First-principles data

According to TM, the Ta_Sn defect (site 1 of 2) in trigonal TiSn2PtSe8 (space group P3m1, trigonal) (1 of 6 replaced) (remark: doubtful: it includes the strain energy of another functional's geometry) has a substitution energy of -0.73 eV.